DFT results

| Crystal | Case | Functional | Remark | ¹⁷⁷Hf isotropic hyperfine parameter a_iso [MHz] | Axial part (A∥ − A_iso)/2 of the ¹⁷⁷Hf hyperfine tensor [MHz] |
|---|---|---|---|---|---|
| monoclinic hafnium oxide | lithium interstitial (Liᵢ), charge 0, spin 1/2, about C1 symmetry, nucleus: Hf with 7 O at 2.05 to 2.26 Å, 5.62 Å from the atom with the most spin | r²SCAN on HSE06 geometries | hardly checked against measurements for such a metal; this charge is never the stable one; the orbital term is left out, and may be large; the isotropic part lacks core polarization | 15.4 | -0.42 |